DFT results

| Compound | Symmetry | Case | Functional | Remark | Energy of substitution [eV] |
|---|---|---|---|---|---|
| Sn$_{2}$Si$_{5}$ | #1 | Al atom occupying a Si lattice site (site 10 of 10), substitution level 1/20 | TM | doubtful: it includes the strain energy of another functional's geometry | 0.40 |
| α-bismuth telluride | - | Ta atom occupying a Bi lattice site, substitution level 1/14 | HSE06 hybrid DFT | doubtful: it includes the strain energy of another functional's geometry | 0.76 |
| ilmenite nickel titanate | - | Pb atom occupying a Ni lattice site, substitution level 1/8 | OFR2 | not the ground state; doubtful: it includes the strain energy of another functional's geometry | 1.06 |
| discandium carbide (Sc$_{2}$C) | #164 | B atom occupying a C lattice site, substitution level 1/9 | PET-OMat-S (machine-learned potential) | - | 1.31 |
| manganese ditelluride (MnTe$_{2}$) | #164 | vanadium atom occupying a Mn lattice site, substitution level 1/9 | MACE-MPA-0 (machine-learned potential) | doubtful: it includes the strain energy of another functional's geometry | -0.12 |
| alpha-lithium oxide | - | Zr atom occupying a Li lattice site, substitution level 1/32 | HSE06 hybrid DFT | - | 6.73 |
| inverse perovskite Sc$_{3}$InN | - | W atom occupying an In lattice site, substitution level 1/8 | WC | doubtful: it includes the strain energy of another functional's geometry | 3.41 |
| Y$_{5}$Ge$_{3}$ | #193 | Hf atom occupying an Y lattice site (8-fold site), substitution level 1/20 | r2SCAN+SOC | doubtful: it includes the strain energy of another functional's geometry | 0.87 |
| hexagonal ditantalum nitride | #162 | S atom occupying a N lattice site (site 2 of 2), substitution level 1/9 | HSE06 hybrid DFT | doubtful: it includes the strain energy of another functional's geometry | 3.11 |
| Ta$_{5}$B$_{2}$P | #69 | Sn atom occupying a Ta lattice site (4-fold site), substitution level 1/20 | HSE06 hybrid DFT | - | 4.74 |
| Ti2Ni | Fd-3m | As substituting for Ni, 1 in 8 | SOGGA | doubtful: it includes the strain energy of another functional's geometry | -1.33 |
| AlB2-type vanadium diboride | #191 | Na atom occupying a vanadium lattice site, substitution level 1/8 | WC | doubtful: it includes the strain energy of another functional's geometry | 3.75 |
| ordered In$_{0.5}$Ga$_{0.125}$Al$_{0.375}$N | #156 | Sn atom occupying an Al lattice site (site 3 of 3), substitution level 1/9 | optB88-vdW | doubtful: it includes the strain energy of another functional's geometry | 3.86 |
| MgCd7Te8 | Fmm2 | Sb substituting for Te (site 1 of 4), 1 in 24 | r2SCAN meta-GGA | - | 1.85 |
| MgCu2SiSe4 | Pmn21 | S substituting for Se (site 1 of 3), 1 in 16 | MACE-MPA-0 (machine-learned potential) | - | -0.27 |
| Hf5Si4 | P41212 | As substituting for Si (site 1 of 2), 1 in 16 | DFT (PBEsol) | - | -0.27 |
| Nb$_{3}$Ru | #223 | vanadium atom occupying a Nb lattice site, substitution level 1/24 | r2SCAN+SOC | doubtful: it includes the strain energy of another functional's geometry | 0.16 |
| La$_{2}$Zn$_{3}$Ge | #25 | Hg atom occupying a Zn lattice site (next to 2 Ge and 1 Zn), substitution level 1/12 | GAM | doubtful: it includes the strain energy of another functional's geometry | 0.48 |
| BaCaGe | Pnma | Mg substituting for Ca, 1 in 8 | DFT-LDA | doubtful: it includes the strain energy of another functional's geometry | 0.41 |
| AlTaC$_{2}$ | #156 | Si atom occupying an Al lattice site, substitution level 1/9 | HSE06 hybrid DFT | doubtful: it includes the strain energy of another functional's geometry | 0.36 |
| corundum-type indium oxide | #167 | Sc atom occupying an In lattice site, substitution level 1/16 | mBEEF | doubtful: it includes the strain energy of another functional's geometry | -4.99 |
| SrCuAl2 | R-3m | Eu substituting for Sr, 1 in 8 | MACE-MPA-0 (machine-learned potential) | - | -0.09 |
| Hf$_{4}$BiAsP$_{2}$ | #187 | Y atom occupying a Hf lattice site (3-fold site), substitution level 1/16 | PET-OMat-S (machine-learned potential) | - | -0.66 |
| ZrNi$_{4}$Ga | #216 | Cd atom occupying a Ga lattice site, substitution level 1/4 | HSE06 hybrid DFT | - | 0.57 |
| WMoRuNi | #25 | Fe atom occupying a Mo lattice site, substitution level 1/8 | HSE06 hybrid DFT | - | 1.61 |
| chalcopyrite silver gallium sulfide | #122 | Na atom occupying a Ga lattice site, substitution level 1/10 | r2SCAN meta-GGA | - | 2.03 |
| TaMo$_{3}$S$_{6}$Se$_{2}$ | #187 | Cl atom occupying a S lattice site (site 3 of 3), substitution level 1/18 | r2SCAN+SOC | doubtful: it includes the strain energy of another functional's geometry | 0.96 |
| LiNbO3-type magnesium titanate | - | Ge atom occupying a Ti lattice site, substitution level 1/8 | rMS-RPBEl | doubtful: it includes the strain energy of another functional's geometry | 4.47 |
| ZrSe3 | P21/m | Ru substituting for Zr, 1 in 8 | HSE06 hybrid DFT | doubtful: it includes the strain energy of another functional's geometry | 4.72 |
| Ti5NiSb3 | P63/mcm | Mg substituting for Ti (8-fold site), 1 in 20 | r2SCAN+SOC | doubtful: it includes the strain energy of another functional's geometry | 1.29 |
| Ta$_{2}$Co$_{3}$Al$_{3}$ | #115 | Fe atom occupying a Co lattice site (next to 6 Al, 2 Co and 4 Ta), substitution level 1/12 | N12 | doubtful: it includes the strain energy of another functional's geometry | 0.19 |
| Au$_{6}$GeBi$_{2}$ | #147 | Mn atom occupying a Bi lattice site, substitution level 1/6 | HSE06 hybrid DFT | - | -0.55 |